First-principles data

According to ωB97X-D3(BJ), the protonolysis reaction Rh(NH2)2Cl(g) + NH3(g) → Rh(NH2)3(g) + HCl(g) has a r(Rh–Cl) of the reacting bond in the first reactant of 2.21 angstrom, a Mayer bond order of the reacting Rh-Cl bond in the first reactant of 0.88, a Hirshfeld atomic charge on rhodium in reactant 1 of 0.37 e, a d(H–N) of the reacting bond in the second reactant of 1.01 angstrom and a Mayer's bond order for the reacting hydrogen-nitrogen bond in the second-listed reactant of 1.00. At the ωB97X-D3(BJ) level, the transition state of the gas-phase ligand exchange RhCl(CO)2 + SiF4 → RhF(CO)2 + SiClF3 (singlet path, step 1 of 2) shows a d(Rh–Cl) for the bond broken by the reaction of 2.33 angstrom, a Mayer bond order of the reaction's scissile Rh–Cl bond of 0.54, a d(Si–F) for the bond broken by the reaction of 1.73 angstrom, a Mayer bond order of the reaction's scissile Si–F bond of 0.76, a Rh–F separation for the bond created by the reaction of 2.09 angstrom and a bond order (Mayer) of the Rh–F bond formed on going from reactants to products of 0.22.